First-principles data

1. aminated (001) surface of monoclinic HfO2 with bridging NH2 and OH densities of 3.8 and 3.8 nm⁻², respectively, reaction O-H* + Hf(NMe2)4 → O-Hf(NMe2)3* + HNMe2 (Hf(NMe2)4 = tetrakis(dimethylamido)hafnium), surface cell area 1.06 nm²: ωB97M-V//r²SCAN+rVV10 (remark: not checked against measurements; the slab has a lower form) ΔE_rxn (separated reactants → adsorbed products) -1.70 eV, ΔE, separated reactants → separated products -1.39 eV, ΔE, separated reactants → separated products, annealed surface -2.36 eV, by-product desorption energy 0.31 eV
2. clean (100) surface of TiN, reaction [C4H9S]* + RuCpEt(CO)2 → [C4H9S]Ru(C5H5)Et(CO)* + CO (RuCpEt(CO)2 = dicarbonyl(cyclopentadienyl)(ethyl)ruthenium) at a full inhibitor layer of butanethiol (bound by BuSH → C4H9S* + ½ H2; 5.6 per nm²), less one molecule per cell,, surface cell area 1.78 nm²: rev-vdW-DF2//r²SCAN+rVV10 (remark: not checked against measurements; its electronic state is in doubt; other bonds change too; the reference layer relaxed to a lower form) ΔE_rxn (separated reactants → adsorbed products) 2.11 eV